Computed values

- mercury aluminum telluride (HgAl2Te4) (#82): r2SCAN+rVV10 isochoric specific heat at 298 K 0.215 J/(g K)